Compound; Space group; Functional; L*; Colour parameter a*; b* (CIELAB color); Chroma in the CIE L*a*b* colour space
ReU2Si3; No. 194; r2SCAN; 78; 0.00; 2; 2
ZnAu2Sb; No. 12; r2SCAN; 90; 0.00; 4; 4
MoVNbTa; No. 44; r2SCAN; 80; 1; 1; 1
Ga3Cu4; No. 148; r2SCAN; 89; 0.00; 0.00; 0.00
SrRhB2O6; No. 148; r2SCAN; 47; 1; -4; 4
La3Cu4Ga2; C2/m; r2SCAN; 79; 2; 7; 8
LaGe5; Immm; r2SCAN; 85; 0.00; 1; 1
Sn5Ru2Sc4; No. 10; r2SCAN; 79; 1; 1; 2
Cu5Mg7Ca; No. 44; r2SCAN; 90; 1; 10; 10
Ir2MnGa; Fm-3m; r2SCAN; 75; 2; -1; 3
Sc4NSe2S; P2/m; r2SCAN; 61; 4; 8; 8
Ba4CaAl5Sn; P-6m2; r2SCAN; 77; 2; 1; 3
Au3Pd3Hf2; No. 155; r2SCAN; 78; 0.00; 4; 4
Hf6NiSi2; P-62m; r2SCAN; 77; 3; 1; 3
Al9Au2Y3; No. 71; r2SCAN; 82; -1; 1; 2
Zn4Cu4Sc; No. 139; r2SCAN; 85; 0.00; 7; 7
NiZr3; No. 63; r2SCAN; 82; -2; 2; 3
IrCo2Hf5; No. 140; r2SCAN; 79; -1; 2; 2
Cu6AgAu5; Cmmm; r2SCAN; 85; 2; 11; 11
Zn4MnHf; No. 216; r2SCAN; 78; 3; 4; 5
AuPd3P8; No. 148; r2SCAN; 78; -2; -2; 3
AgCu3; No. 194; r2SCAN; 86; -1; 6; 6
Pd20Mg3Si6; No. 225; r2SCAN; 79; 5; 6; 8
Pt4MgBa2Sb3; No. 115; r2SCAN; 76; -2; 12; 12
BaGeP; P21/m; r2SCAN+rVV10; 62; -2; 7; 8
Mg5InSn6; Immm; r2SCAN; 91; 2; 1; 2
Ta5Ge3B; No. 193; r2SCAN; 78; 0.00; 4; 4
AlZnCa2; No. 38; r2SCAN; 82; -1; 2; 2
Ga4Ir3NiY2; No. 115; r2SCAN; 79; 1; 0.00; 1
In3YTe4; No. 166; r2SCAN+rVV10; 71; -2; -7; 8
Sn2Rh3Y; No. 183; r2SCAN; 77; 5; 8; 9
Sn3GaHf5; No. 193; r2SCAN; 76; -2; 4; 4